Simulation summary

RPBE on r2SCAN+rVV10 geometries run on one Sc atom on free-standing monolayer h-BN with a Stone-Wales defect (remark: not checked against measurements; the highest hop lies on one face, not in the crossing) finished: barrier to pass through the sheet from its deepest site = 3.52 eV
DD-r2SCAN run on A-La2O3, antimony dopant on a lanthanum site (Sb_La), spin magnetic moments of 0 and 1 μB in charge states +2 and +1, respectively, metastable in charge state +1 (remark: one charge is never the lowest (negative U)) finished: transition level above valence band (+2/+1) = 3.84 eV, transition level below conduction band (+2/+1) = 2.19 eV
r2SCAN+rVV10//rev-vdW-DF2 run on reaction Rh(C2H4)(Cp)* → Rh(Cp)* + C2H4* on Rh(100) (remark: the same calculation in rev-vdW-DF2 missed its lab check; a bond is so stretched that an adsorbate may be little more than its pieces; a pose with a barely broken bond is lower; the barrier may be far too high, as the path may not begin at the reactant's lowest pose) finished: activation barrier from the adsorbed reactant = 0.70 eV
BEEF-vdW on rev-vdW-DF2 geometries run on bare WC(0001), ending in W, ordered monolayer of the amine C10H6F17N (R-NH2 → RNH2*, R = 1H,1H,2H,2H-perfluorodecyl), molecules packed at 2.73 per nm², 1 to a cell (remark: this kind of calculation missed its lab check; such changes were mostly too negative) finished: change in work function on coating = -1.15 eV
DD-PBE0 on HSE06 geometries run on N2OSi2 (space group Cmc21), complex formed by a carbon dopant on a nitrogen site and a phosphorus dopant on a silicon site (C_N–P_Si), charge +1, spin 1/2, about C1 symmetry, nucleus: Si with 1 O at 1.69 Å and 3 N at 1.71 Å, 4.29 Å from the atom with the most spin finished: net spin on the atom (in its Voronoi cell) = 0.002 electrons
r2SCAN with semicore states run on amorphous InZnO_x (In/Zn = 1/2), O atom (bonded to 2 In and 2 Zn at 2.04 to 2.21 Å), no defects, quench #4 (remark: such values missed their lab check; a learned potential made the glass) finished: quadrupole coupling C_Q of ¹⁷O = 1.84 MHz
ωB97M-V//r2SCAN+rVV10 run on F-terminated α-Al2O3(0001) (10.2 F/nm²), ligand transfer F* + Zn(CH3)2 → CH3* + ZnF(CH3), which hands CH3 to a top Al atom (originally bonded to 2 O and 2 F), surface unit cell of 1.37 nm² (remark: not checked against measurements; the starting site has a lower form) finished: adsorption energy before reaction (negative if bound) = -0.64 eV, reaction energy (from the separated reactants to the separated products) = 0.53 eV, reaction energy (from the separated reactants to the adsorbed products, before desorption) = -0.62 eV, desorption energy of the gaseous product = 1.15 eV
PBEsol on HSE06 geometries run on C (space group Fd-3m), In on C's site, charge 0, spin 1/2, about C3v symmetry, nucleus: C with 4 C at 1.52 to 1.54 Å, 3.66 Å from the atom with the most spin, mean of 3 alike finished: isotropic ¹³C hyperfine coupling a = 5.49 MHz, axial ¹³C hyperfine coupling b (A∥ = a + 2b) = 1.59 MHz, net spin on the atom (in its Voronoi cell) = 0.010 electrons
RPBE molecular dynamics run on clean (111) surface of copper, one impact of a neutral 25 eV F atom, θ = 0°, trajectory passing 0.71 Å from one outermost Cu and 1.90 Å from a second outermost Cu, substrate at 0 K (remark: not checked against measurements; one trajectory, not a mean) finished: kinetic energy of the reflected F = 7.01 eV, share of its energy that the reflected F keeps = 28.0 %
B3LYP-D4/C-PCM run on the aqueous cleavage of the Si-C bond of SiF3-CH2Si(OH)3 (a cluster model of SiC or SiCO) by water, 3 further explicit waters, in pure water, associative path (remark: this method missed its lab check) finished: Gibbs energy rise at 25 °C (between the two points that set ωB97M-V's barrier) = 161.4 kJ/mol
PBEsol with a finer k-mesh on r2SCAN+rVV10 geometries run on ferroelectric Pca2_1 Hf0.5Zr0.5O2(001) film sandwiched between Rh(111) electrodes under short-circuit conditions, 8 cation layers, ordered cation arrangement, fcc rhodium pseudomorphic to the film, single ferroelectric domain, abrupt junctions, P relative to centrosymmetric cubic fluorite (remark: the same calculation in HSE06 missed its lab check; the electrode is strained by up to 5.4%) finished: hole barrier (interface that the polarization points toward) = 1.57 eV
DD-PBE0 on HSE06 geometries run on zinc blende InP, gallium dopant on a phosphorus site (Ga_P), charge +3, spin 1/2, about Cs symmetry, nucleus: In with 4 P at 2.53 to 2.63 Å, 3.66 Å from the atom with the most spin, mean of 2 alike (remark: this charge is never the stable one) finished: net spin on the atom (in its Voronoi cell) = 0.003 electrons
r2SCAN on r2SCAN+rVV10 geometries run on unsupported (110) slab of rutile SnO2 (space group P42/mnm) containing 6 cation layers, unpassivated slab, 2×1 in-plane supercell, 1 Ge in place of Sn per 43 Å², dopants in the second cation plane (remark: the same calculation in r2SCAN+rVV10 missed its lab check) finished: segregation energy from the film's middle (negative if favorable) = -0.052 eV per Ge
r2SCAN run on Mg on Al's site near the interface of amorphous Al2O3 on amorphous InGaZnO4, 0.5 Å into the amorphous Al2O3 from interface 2, at a site bonded to 4 O (remark: one site in one model; shallow levels aren't counted) finished: stable charge with the Fermi level at the VBM of amorphous InGaZnO4 = 0.00 e, stable charge with the Fermi level at the CBM of amorphous InGaZnO4 = -1 e
PBEsol ΔSCF on r2SCAN geometries run on TiN(001)/amorphous HfO2/TiN(001), O atom (bonded to 2 Hf at 1.92 to 2.01 Å with an angle of 130°; 2.6 Å from the defect's centre; 4.2 Å into the amorphous HfO2 from the electrode's outer plane) at F on O's site (2.0 Å into the amorphous HfO2 from the electrode's outer plane) in a stack (remark: atoms' shifts narrowly missed their lab check; one small model of the interface; the stack has a lower, rebuilt form; the shift's zero is unsure by a few tenths of an eV) finished: core-level O 1s binding-energy shift (relative to the mean line 3 to 5.5 Å from the metal in the amorphous HfO2 without the defect) = -0.46 eV, initial-state part of the O 1s shift (relative to the mean line 3 to 5.5 Å from the metal in the amorphous HfO2 without the defect) = -0.58 eV, final-state (screening) part of the O 1s shift (relative to the mean line 3 to 5.5 Å from the metal in the amorphous HfO2 without the defect) = 0.12 eV
HSE06 ΔSCF on r2SCAN+rVV10 geometries run on bare monoclinic HfO2(-111), Cl atom (in Cl3Si; bonded to Si, and to Hf of the surface) of the adsorbed product of the step SiCl4 → SiCl3* + Cl*, coverage 0.76 per nm² (remark: its lab check passed, but had no case like this; the product may have lower forms) finished: core-level Cl 2p3/2 binding energy (from the vacuum level of the adsorbate-free surface, calibrated to one measured line) = 205.64 eV